PS2Sc4Si, film, in (100) orientation,, ~10 Å thick, outermost Sc replaced by In
functional: DFT-HSE06
WF: 3.9 eV

ilmenite-type zinc metasilicate (R-3, rhombohedral)
functional: DFT (LDA)
theoretical maximum gap around the Fermi energy: 3.916 eV
theoretical E_LUMO − E_HOMO: 3.916 eV